orthorhombic Sr₄(CN₂)N₂ (No. 62)
functional: r²SCAN+rVV10
computed energy gap: 1.49 eV

monoclinic Pb₂PtSn₃O₁₂ (lead platinum tin oxide) (No. 13)
functional: HSE
computed energy gap: 1.38 eV

BeAs2O6 (C2)
functional: r²SCAN
computed energy gap: 3.96 eV

orthorhombic Cs₂Th₂Se₅ (cesium thorium selenide) (No. 36)
functional: r²SCAN+rVV10
computed energy gap: 2.48 eV